Relaxed structures from a DFT study of interstitial Li at the P core of the 90° Shockley partial in GaP (F-43m)

They can include metastable forms and reference structures, such as a clean host or a free molecule. Learned potentials proposed many of the starting structures, and made any amorphous part.

The defect in the dipole's cell (Ga288LiP288, charge +1), relaxed in r2SCAN:
577
Lattice="18.8726 -18.9398 0.0166 21.1277 18.9398 -0.0294 0 0 15.4207" pbc="T T T"
Ga 21.848 -15.379 0.011
P 15.077 -13.01 0.011
P 21.75 -13.016 0.007
Ga 17.312 -12.219 0.011
P 10.564 -9.85 0.023
P 17.28 -9.854 0.008
Ga 19.512 -9.071 0.006
P 19.547 -6.707 0.006
P 26.159 -6.721 0.002
Ga 28.375 -5.97 0.021
Ga 8.267 -5.868 0.017
Ga 21.775 -5.919 0.003
P 21.898 -3.552 0.001
P 28.439 -3.599 0.017
P 34.832 -3.648 -0.007
P 8.177 -3.512 0.013
Ga 3.655 -2.751 0.013
Ga 17.499 -2.756 0.001
Ga 24.126 -2.763 -0.005
P 17.835 -0.406 0.001
Ga 1.049 0.4 0.015
Ga 7.592 0.392 0.048
P 34.085 2.716 0.006
P 20.332 2.759 -0.003
P 13.813 2.886 -0.009
Ga 16.003 3.606 0
Ga 22.566 3.56 0.004
Ga 36.313 3.567 -0.011
P 16.072 5.949 0.006
P 22.673 5.922 -0.001
P 29.442 5.866 0.049
Ga 18.273 6.723 0
Ga 24.893 6.727 0.049
Ga 31.69 6.701 0.006
P 11.668 9.047 -0.011
P 18.294 9.075 0.003
P 24.955 9.082 0
Ga 13.875 9.809 0.026
Ga 20.499 9.872 -0.003
Ga 27.192 9.879 0.019
P 20.462 12.231 -0.009
P 27.165 12.242 -0.005
Ga 16.046 12.943 -0.006
Ga 22.675 13.026 -0.011
P 22.565 15.384 -0.022
Ga 18.122 16.15 -0.021
P 3.296 -0.399 0.067
Ga 29.419 3.476 0.097
P 13.85 12.157 0.069
Ga 30.659 -2.899 0.225
Ga 13.389 0.587 0.232
P 31.263 -0.604 0.752
Ga 11.165 0.584 1.292
P 33.328 -0.6 1.643
P 11.775 -3.424 1.788
P 10.554 2.829 1.824
P 16.324 -16.168 1.935
Ga 18.545 -15.369 1.939
P 18.431 -13.011 1.935
P 25.042 -12.984 1.913
Ga 13.922 -12.246 1.94
Ga 20.65 -12.225 1.934
P 13.914 -9.862 1.933
P 20.615 -9.865 1.931
P 27.219 -9.864 1.915
Ga 16.161 -9.065 1.937
Ga 22.83 -9.073 1.931
Ga 29.439 -9.146 1.928
P 29.431 -6.809 1.936
P 16.199 -6.694 1.94
P 22.858 -6.714 1.929
P 9.453 -6.624 1.939
Ga 18.447 -5.914 1.935
Ga 25.074 -5.944 1.927
Ga 11.715 -5.808 1.874
P 25.168 -3.58 1.923
P 4.824 -3.525 1.948
P 18.574 -3.549 1.938
Ga 33.75 -2.924 1.933
Ga 20.82 -2.752 1.925
Ga 27.38 -2.831 1.938
Ga 14.127 -2.695 1.903
P 27.709 -0.468 1.87
P 21.146 -0.397 1.907
Ga 23.406 0.401 1.86
Ga 37.753 0.413 1.894
P 4.072 2.763 1.921
P 17.042 2.759 1.927
P 23.696 2.757 1.913
Ga 32.844 3.439 1.932
Ga 25.97 3.522 1.928
Ga 6.243 3.609 1.889
Ga 19.251 3.556 1.929
Ga 12.716 3.668 1.897
P 32.799 5.842 1.921
P 19.357 5.918 1.927
P 26.058 5.897 1.931
P 12.763 5.995 1.924
Ga 8.369 6.736 1.873
Ga 14.977 6.715 1.933
Ga 21.57 6.721 1.931
P 14.983 9.058 1.95
P 21.61 9.083 1.925
P 28.338 9.074 1.94
Ga 17.184 9.845 1.932
Ga 23.832 9.883 1.93
P 17.147 12.199 1.932
P 23.81 12.245 1.919
Ga 19.342 13.004 1.92
Ga 26.039 13.053 1.925
P 19.231 15.363 1.907
Ga 21.424 16.171 1.904
P 21.103 18.531 1.905
Ga 9.445 -9.016 1.954
Ga 31.626 -6.061 2.04
Ga 7.058 -2.68 1.979
P 14.639 -0.381 1.977
Ga 4.447 0.408 1.978
Ga 16.835 0.395 1.952
Ga 28.311 6.688 1.973
P 6.733 -0.327 2.099
P 30.493 2.655 2.071
P 31.587 -3.721 2.173
Ga 29.86 0.363 2.378
P 11.318 -0.348 3.521
Ga 26.599 0.38 3.746
Ga 34.3 0.388 3.716
Ga 26.118 -9.118 3.847
P 12.817 -6.628 3.833
Ga 24.117 -2.773 3.846
Ga 10.76 -2.639 3.768
P 24.394 -0.412 3.82
P 36.593 -0.413 3.76
Ga 1.071 0.405 3.84
P 34.051 2.739 3.838
P 13.744 2.764 3.813
P 7.282 2.887 3.837
Ga 15.949 3.544 3.849
Ga 22.584 3.558 3.843
Ga 36.303 3.555 3.825
Ga 9.48 3.654 3.768
P 22.693 5.925 3.848
P 9.467 5.993 3.795
Ga 11.671 6.741 3.849
Ga 24.929 6.722 3.85
P 24.976 9.094 3.849
P 20.454 12.219 3.847
P 27.22 12.297 3.846
Ga 22.666 13.016 3.843
P 22.55 15.373 3.833
Ga 18.122 16.17 3.826
P 19.65 -16.174 3.864
Ga 21.857 -15.378 3.868
P 15.072 -13.021 3.861
P 21.747 -13.022 3.861
Ga 17.309 -12.227 3.861
Ga 23.952 -12.232 3.855
P 10.563 -9.86 3.872
P 17.281 -9.863 3.86
P 23.91 -9.879 3.856
Ga 19.513 -9.077 3.858
Ga 12.8 -9.018 3.853
P 26.118 -6.776 3.854
P 19.55 -6.714 3.857
Ga 28.337 -6.097 3.862
Ga 15.086 -5.87 3.865
Ga 21.774 -5.92 3.854
Ga 8.34 -5.763 3.872
P 28.331 -3.774 3.851
P 21.894 -3.558 3.85
P 34.838 -3.621 3.877
P 15.182 -3.501 3.873
P 8.359 -3.353 3.874
Ga 3.632 -2.76 3.864
Ga 17.473 -2.739 3.864
P 3.297 -0.404 3.862
P 17.831 -0.391 3.913
Ga 13.529 0.386 3.886
Ga 20.083 0.401 3.865
P 27.076 2.713 3.872
P 20.348 2.76 3.85
P 16.043 5.905 3.859
P 29.43 5.861 3.918
Ga 18.251 6.695 3.854
Ga 31.684 6.686 3.855
P 11.664 9.077 3.856
P 18.282 9.053 3.855
Ga 13.883 9.8 3.885
Ga 20.489 9.859 3.852
Ga 27.216 9.913 3.858
P 13.867 12.137 3.926
Ga 16.046 12.96 3.865
Ga 29.401 3.472 3.986
Ga 30.446 -2.928 4.102
Ga 7.728 0.581 4.098
P 29.879 -0.616 4.646
Ga 9.947 0.576 5.162
P 27.802 -0.611 5.51
P 33.42 -0.465 5.691
Ga 37.729 0.402 5.699
P 10.522 2.822 5.679
Ga 12.723 3.574 5.748
Ga 8.373 6.728 5.738
P 21.115 18.542 5.732
P 16.303 -16.176 5.784
Ga 18.531 -15.38 5.79
P 18.422 -13.019 5.791
P 25.041 -12.983 5.795
Ga 13.956 -12.208 5.788
Ga 20.644 -12.233 5.79
P 20.608 -9.871 5.788
P 27.221 -9.865 5.776
P 13.93 -9.837 5.777
Ga 16.175 -9.057 5.785
Ga 22.822 -9.082 5.781
Ga 29.435 -9.125 5.802
Ga 9.445 -9.02 5.797
P 29.43 -6.786 5.811
P 16.211 -6.693 5.78
P 22.846 -6.725 5.784
P 9.452 -6.629 5.797
Ga 25.062 -5.969 5.782
Ga 18.455 -5.914 5.783
Ga 11.712 -5.811 5.779
P 4.8 -3.55 5.784
P 18.583 -3.554 5.779
P 25.134 -3.613 5.781
P 11.762 -3.423 5.777
Ga 27.342 -2.922 5.761
Ga 20.828 -2.756 5.779
Ga 33.731 -2.833 5.789
Ga 7.02 -2.694 5.782
Ga 14.086 -2.675 5.822
P 21.156 -0.402 5.785
Ga 4.292 0.399 5.82
Ga 16.682 0.403 5.832
Ga 23.383 0.412 5.764
P 4.066 2.766 5.783
P 17.022 2.757 5.782
P 23.68 2.766 5.777
Ga 19.245 3.546 5.773
Ga 25.939 3.549 5.767
Ga 32.925 3.546 5.803
Ga 6.246 3.609 5.787
P 12.751 5.929 5.763
P 19.352 5.911 5.779
P 26.048 5.916 5.779
P 32.849 5.913 5.777
Ga 14.959 6.692 5.788
Ga 21.569 6.711 5.77
Ga 28.299 6.712 5.81
P 14.977 9.041 5.808
P 21.608 9.073 5.777
P 28.333 9.089 5.79
Ga 17.181 9.829 5.783
Ga 23.83 9.87 5.771
P 17.152 12.182 5.782
P 23.802 12.231 5.769
Ga 19.342 13.009 5.772
Ga 26.028 13.035 5.766
P 19.231 15.372 5.757
Ga 21.426 16.179 5.758
Ga 31.635 -6.05 5.865
P 31.605 -3.706 5.949
P 6.48 -0.382 5.856
P 14.389 -0.324 5.942
P 30.687 2.704 5.926
Ga 31.285 0.406 6.231
P 9.795 -0.373 7.371
Ga 10.404 -2.662 7.615
P 24.547 -0.412 7.629
Ga 26.849 0.375 7.574
Ga 34.536 0.371 7.572
Ga 9.495 3.624 7.623
P 19.641 -16.176 7.72
Ga 21.848 -15.379 7.721
P 15.077 -13.01 7.719
P 21.75 -13.016 7.718
Ga 17.313 -12.218 7.721
Ga 23.948 -12.193 7.71
P 17.28 -9.854 7.717
P 10.564 -9.85 7.727
P 23.922 -9.842 7.711
Ga 19.512 -9.071 7.716
Ga 26.138 -9.078 7.702
Ga 12.811 -9.042 7.708
P 12.846 -6.667 7.687
P 19.547 -6.707 7.716
P 26.159 -6.722 7.711
Ga 28.375 -5.97 7.731
Ga 8.268 -5.868 7.724
Ga 15.106 -5.896 7.71
Ga 21.775 -5.919 7.713
P 21.898 -3.552 7.71
P 28.44 -3.599 7.725
P 34.831 -3.647 7.703
P 8.177 -3.511 7.723
P 15.23 -3.537 7.705
Ga 3.655 -2.751 7.723
Ga 17.499 -2.756 7.71
Ga 24.126 -2.763 7.702
P 17.835 -0.406 7.71
P 36.739 -0.421 7.659
Ga 1.049 0.4 7.725
Ga 20.062 0.402 7.692
P 27.118 2.726 7.663
P 34.084 2.716 7.71
P 7.334 2.775 7.693
P 20.333 2.759 7.706
P 13.813 2.886 7.702
Ga 16.003 3.607 7.71
Ga 22.567 3.56 7.694
Ga 36.313 3.567 7.697
P 16.071 5.949 7.716
P 22.672 5.922 7.707
P 29.445 5.865 7.726
P 9.463 5.966 7.66
Ga 11.673 6.707 7.688
Ga 18.272 6.723 7.707
Ga 24.892 6.727 7.666
Ga 31.693 6.702 7.703
P 11.668 9.047 7.7
P 18.293 9.075 7.713
P 24.955 9.083 7.708
Ga 13.875 9.809 7.737
Ga 20.499 9.872 7.703
Ga 27.191 9.88 7.71
P 20.462 12.231 7.701
P 27.165 12.243 7.702
Ga 16.046 12.943 7.704
Ga 22.675 13.027 7.696
P 22.565 15.384 7.688
Ga 18.122 16.15 7.689
P 3.296 -0.399 7.777
Ga 7.592 0.392 7.758
Ga 29.422 3.475 7.796
P 13.85 12.157 7.779
Ga 30.659 -2.9 7.934
Ga 13.389 0.587 7.942
P 31.264 -0.604 8.458
Ga 11.165 0.584 9.002
P 33.328 -0.6 9.352
P 11.776 -3.423 9.498
P 10.554 2.828 9.534
P 16.325 -16.168 9.644
Ga 18.545 -15.369 9.649
P 18.431 -13.011 9.646
P 25.042 -12.984 9.623
Ga 13.929 -12.244 9.648
Ga 20.65 -12.225 9.644
P 13.915 -9.86 9.642
P 20.615 -9.865 9.641
P 27.219 -9.864 9.626
Ga 16.163 -9.065 9.647
Ga 22.83 -9.073 9.641
Ga 29.439 -9.146 9.639
P 29.431 -6.809 9.646
P 22.858 -6.714 9.639
P 9.455 -6.621 9.648
Ga 18.447 -5.914 9.645
Ga 25.074 -5.945 9.637
Ga 11.718 -5.806 9.582
P 25.167 -3.579 9.632
P 18.573 -3.549 9.648
Ga 33.751 -2.924 9.643
Ga 20.819 -2.754 9.634
Ga 27.38 -2.835 9.646
Ga 14.128 -2.694 9.613
P 27.712 -0.467 9.571
P 21.142 -0.398 9.615
Ga 23.401 0.393 9.56
Ga 37.753 0.412 9.603
P 4.072 2.763 9.631
P 17.042 2.76 9.637
P 23.682 2.752 9.618
Ga 32.856 3.436 9.639
Ga 25.951 3.482 9.587
Ga 6.243 3.609 9.599
Ga 19.252 3.556 9.636
Ga 12.716 3.668 9.608
P 32.802 5.841 9.622
P 19.354 5.918 9.636
P 26.04 5.907 9.605
P 12.763 5.995 9.635
Ga 8.369 6.736 9.583
Ga 14.977 6.715 9.643
Ga 21.565 6.724 9.632
Ga 28.34 6.722 9.622
P 21.608 9.084 9.635
P 28.339 9.091 9.645
Ga 17.184 9.845 9.642
Ga 23.828 9.886 9.631
P 17.147 12.199 9.642
P 23.809 12.247 9.628
Ga 19.342 13.004 9.63
Ga 26.039 13.052 9.633
P 19.231 15.363 9.617
Ga 21.424 16.171 9.614
P 21.104 18.531 9.615
Ga 9.454 -9.01 9.656
P 16.199 -6.693 9.65
Ga 31.626 -6.062 9.75
P 4.824 -3.526 9.658
Ga 7.058 -2.68 9.689
P 14.639 -0.381 9.687
Ga 4.447 0.407 9.688
Ga 16.835 0.396 9.662
P 14.983 9.058 9.66
P 6.733 -0.328 9.809
P 30.505 2.647 9.767
P 31.587 -3.721 9.882
Ga 29.865 0.354 10.087
P 11.318 -0.348 11.231
Ga 34.302 0.385 11.426
P 12.818 -6.625 11.544
Ga 10.76 -2.639 11.478
P 24.378 -0.416 11.53
P 36.595 -0.414 11.47
Ga 26.588 0.326 11.453
Ga 1.071 0.404 11.55
P 34.056 2.737 11.548
P 13.744 2.764 11.524
P 7.282 2.887 11.547
Ga 36.308 3.555 11.536
Ga 9.48 3.654 11.479
P 9.467 5.993 11.505
P 22.55 15.373 11.543
Ga 18.122 16.169 11.536
P 19.65 -16.175 11.575
Ga 21.857 -15.378 11.578
P 15.073 -13.021 11.572
P 21.747 -13.022 11.572
Ga 17.31 -12.227 11.572
Ga 23.952 -12.232 11.565
P 17.282 -9.863 11.57
P 23.91 -9.879 11.566
P 10.564 -9.85 11.583
Ga 19.513 -9.077 11.569
Ga 26.118 -9.118 11.558
Ga 12.807 -9.014 11.564
P 26.118 -6.776 11.565
P 19.549 -6.714 11.567
Ga 28.337 -6.096 11.573
Ga 15.088 -5.869 11.576
Ga 21.773 -5.923 11.565
Ga 8.341 -5.763 11.582
P 28.331 -3.772 11.562
P 21.891 -3.56 11.561
P 34.839 -3.622 11.587
P 15.183 -3.5 11.584
P 8.359 -3.354 11.584
Ga 3.633 -2.761 11.575
Ga 24.114 -2.781 11.556
Ga 17.474 -2.739 11.574
P 3.297 -0.404 11.572
P 17.831 -0.391 11.623
Ga 13.529 0.386 11.597
Ga 20.082 0.4 11.575
P 27.083 2.68 11.588
P 20.346 2.76 11.56
Ga 15.95 3.544 11.559
Ga 22.581 3.555 11.553
Li 27.161 5.094 11.567
P 16.043 5.905 11.569
P 22.676 5.923 11.558
P 29.457 5.872 11.631
Ga 11.671 6.741 11.56
Ga 18.251 6.696 11.564
Ga 31.737 6.706 11.562
Ga 24.884 6.754 11.558
P 11.664 9.077 11.567
P 18.282 9.053 11.565
P 24.973 9.11 11.559
Ga 13.883 9.8 11.595
Ga 20.487 9.86 11.563
Ga 27.218 9.915 11.57
P 13.867 12.138 11.636
P 20.454 12.219 11.557
P 27.22 12.297 11.557
Ga 16.046 12.959 11.575
Ga 22.665 13.016 11.554
Ga 29.469 3.436 11.708
Ga 30.447 -2.929 11.812
Ga 7.728 0.58 11.808
P 29.879 -0.616 12.358
Ga 9.947 0.576 12.873
P 27.806 -0.609 13.228
P 33.424 -0.468 13.401
Ga 37.729 0.402 13.41
P 10.522 2.821 13.39
Ga 8.373 6.729 13.448
P 21.116 18.541 13.443
P 16.303 -16.176 13.495
Ga 18.532 -15.38 13.501
P 18.422 -13.019 13.502
P 25.041 -12.983 13.505
Ga 13.961 -12.207 13.501
Ga 20.644 -12.233 13.5
P 20.608 -9.871 13.499
P 27.221 -9.865 13.486
P 13.931 -9.836 13.489
Ga 16.176 -9.057 13.496
Ga 22.822 -9.082 13.492
Ga 29.435 -9.124 13.513
Ga 9.451 -9.015 13.516
P 29.43 -6.785 13.521
P 16.211 -6.693 13.491
P 22.846 -6.725 13.494
P 9.453 -6.626 13.508
Ga 25.062 -5.97 13.493
Ga 18.455 -5.915 13.494
Ga 11.714 -5.81 13.491
P 4.801 -3.551 13.495
P 18.582 -3.554 13.49
P 25.134 -3.613 13.493
P 11.763 -3.422 13.488
Ga 27.343 -2.924 13.474
Ga 20.826 -2.759 13.491
Ga 33.733 -2.835 13.5
Ga 7.02 -2.694 13.493
Ga 14.087 -2.674 13.533
P 21.152 -0.404 13.497
Ga 4.292 0.398 13.53
Ga 16.683 0.403 13.543
Ga 23.377 0.404 13.483
P 4.066 2.766 13.493
P 17.023 2.757 13.492
P 23.664 2.761 13.493
Ga 19.246 3.546 13.486
Ga 25.916 3.513 13.528
Ga 32.939 3.544 13.516
Ga 6.246 3.609 13.497
Ga 12.723 3.573 13.458
P 12.752 5.929 13.473
P 19.351 5.911 13.491
P 26.025 5.927 13.521
P 32.85 5.912 13.497
Ga 14.96 6.692 13.499
Ga 21.565 6.714 13.49
P 14.978 9.041 13.519
P 21.606 9.074 13.488
P 28.333 9.101 13.507
Ga 17.181 9.829 13.494
Ga 23.825 9.873 13.491
P 17.153 12.181 13.492
P 23.801 12.232 13.481
Ga 19.342 13.008 13.483
Ga 26.029 13.033 13.48
P 19.231 15.372 13.468
Ga 21.426 16.178 13.469
Ga 31.635 -6.049 13.576
P 6.48 -0.382 13.566
Ga 28.322 6.737 13.573
P 31.605 -3.705 13.661
P 14.389 -0.324 13.652
P 30.702 2.699 13.656
Ga 31.29 0.395 13.945
P 9.795 -0.373 15.082
Ga 10.404 -2.663 15.327
P 24.546 -0.412 15.345
Ga 26.846 0.376 15.301
Ga 34.537 0.371 15.283
Ga 9.495 3.624 15.334
P 19.641 -16.176 15.431
Ga 23.948 -12.193 15.421
P 23.922 -9.842 15.421
Ga 26.138 -9.078 15.412
Ga 12.811 -9.042 15.421
P 12.845 -6.667 15.398
Ga 15.106 -5.897 15.421
P 15.23 -3.538 15.416
P 36.739 -0.421 15.37
Ga 20.062 0.401 15.407
P 27.115 2.726 15.403
P 7.334 2.775 15.403
P 9.463 5.966 15.37
Ga 11.673 6.707 15.399
